DFT results

Task: estimate the HSE06+D3(BJ) result for Ge5S4Se6 in C2/m.
Answer: calculated band gap 0.62 eV

Task: estimate the DSH result for SrBr2 (strontium bromide) in P6_3/mmc.
Answer: calculated band gap 4.98 eV

Task: estimate the r2SCAN meta-GGA result for Ir3Pd in Pmmn.
Answer: calculated band gap 0.00 eV

Task: estimate the DFT-LDA result for SnReS4 in C2/m (at 6 GPa).
Answer: calculated band gap 0.00 eV

Task: estimate the HSE06 hybrid DFT result for Zr2CdN in Cmcm.
Answer: calculated band gap 0.00 eV

Q: What does AM05 give for MnAlB in C2/m (+3.6% biaxial strain in the (001) plane)?
A: The calculated band gap is 0.00 eV.

Q: What does rSCAN give for CsCdCoH6 in P312 (at 6 GPa)?
A: The calculated band gap is 2.31 eV.

Task: estimate the r2SCAN meta-GGA result for Pb3SnS3Se in R3m.
Answer: calculated band gap 0.37 eV

Q: What does r²SCAN+rVV10 give for TiW2Mo4Al in R-3m (R-3m order with 100% unlike pairs)?
A: The calculated band gap is 0.00 eV.

Task: estimate the HSE06 hybrid DFT result for YAl5As5Se in P1.
Answer: calculated band gap 0.00 eV

Q: What does r2SCAN meta-GGA give for W2Ni2AgAu in Imma (on the lattice of W2Pt2AgAu)?
A: The calculated band gap is 0.00 eV.

Experimentally, Ag (Fm-3m) has a band gap of 0 eV (a metal, no gap).
Task: estimate the HSE06 hybrid DFT result for Ag (silver).
Answer: calculated band gap 0.00 eV

Experiment gives YTaO4 (phase not stated) at ambient pressure an optical gap of 5.2 eV (luminescence excitation spectrum).
Q: What does HSE06@PBE give for YTaO4 (yttrium tantalate) in P-4m2 (at 5 GPa)?
A: The calculated band gap is 4.37 eV.

Q: What does HSE12s give for Ti4InSiC2 in P-6m2?
A: The calculated band gap is 0.00 eV.

Task: estimate the vdW-DF3-opt1 result for Ni2PbGa2 in P6_3/mmc.
Answer: calculated band gap 0.00 eV

Q: What does HSE06+D3(BJ) give for C2H6N4Se2 in P2_1/c (+1.5% biaxial strain in the (001) plane)?
A: The calculated band gap is 2.09 eV.

Q: What does r2SCAN meta-GGA give for MgScAu in P-62m?
A: The calculated band gap is 0.00 eV.

Task: estimate the mBJ result for Pb5S2SeTe2 in C2/m.
Answer: calculated band gap 1.08 eV

Q: What does DFT (PBEsol) give for V2Re7 in P-3m1 (-2.4% biaxial strain in the (0001) plane, other dimensions held)?
A: The calculated band gap is 0.00 eV.

Q: What does r2SCAN meta-GGA give for InGa3P4 in P-4m2?
A: The calculated band gap is 1.73 eV.

Q: What does r2SCAN meta-GGA give for CaMn2P2 in I4/mmm (-0.5% biaxial strain in the (001) plane)?
A: The calculated band gap is 0.00 eV.

Q: What does HISS give for Ti3AsO2 in P-3m1?
A: The calculated band gap is 0.00 eV.

Q: What does HSE06+D3 give for SiI3 (hexaiododisilane) in R-3?
A: The calculated band gap is 3.98 eV.

Task: estimate the HSE06 hybrid DFT result for TaNbNi2Si2 in Pmn2_1 (at 8 GPa).
Answer: calculated band gap 0.00 eV

Q: What does PBEsol+DMFT give for NbAl5 in R32?
A: The calculated band gap is 0.00 eV.

Task: estimate the rSCAN result for NaAuS2 in Cmcm.
Answer: calculated band gap 0.57 eV

Task: estimate the DFT (PBEsol) result for Ti2IrPtNi2Tl2 in P-4m2.
Answer: calculated band gap 0.00 eV

Q: What does DFT (PBEsol) give for Ga4Al3SbAs6 in R3m (+1.5% shear strain between [11-20] and [0001])?
A: The calculated band gap is 0.00 eV.

Q: What does HSE06 hybrid DFT give for CuAgCdSiSe2Te2 in Aem2?
A: The calculated band gap is 1.07 eV.

Q: What does r2SCAN meta-GGA give for pyrite-type platinum pernitride (+1.6% biaxial strain in the (001) plane)?
A: The calculated band gap is 1.35 eV.

Q: What does r2SCAN meta-GGA give for Co6Pt2SiGe3 in P3m1?
A: The calculated band gap is 0.00 eV.

Task: estimate the HSE06 hybrid DFT result for ReSTe in F-43m (-1.5% uniaxial strain along [110]).
Answer: calculated band gap 0.42 eV